DFT results

ωB97M-V//ωB97X-D3(BJ) predicts that gaseous TeBr2 (name: tellurium dibromide) has a ΔE for cation relaxation from the neutral equilibrium structure of -0.06 eV and a ΔE_relax (anion, neutral geometry → anion geometry) of -1.51 eV.